According to r²SCAN, an excess oxygen atom in a-TaB₂ (in one cell, at the highest saddle of the easiest endless path, with nearby atoms Ta 1.86, Ta 1.95, B 2.19 Å away) (remark: a learned potential made the glass) has an imaginary frequency of O with host atoms frozen, lowest of three modes of 192 cm^-1, a partial-Hessian vibrational frequency (only the O atom displaced, middle of three modes) of 524 cm^-1 and an O vib. freq. (highest of 3, fixed host) of 673 cm^-1.
According to r²SCAN, an extra O atom in amorphous TiB2 (in one cell, at the highest saddle of the easiest endless path, with nearby atoms B 1.45, Ti 1.95, Ti 2.06, Ti 2.43 Å away) (remark: a learned potential made the glass) has an imaginary frequency of O with host atoms frozen, lowest of three modes of 265 cm^-1, a partial-Hessian vibrational frequency (only the O atom displaced, middle of three modes) of 428 cm^-1 and an O vib. freq. (highest of 3, fixed host) of 723 cm^-1.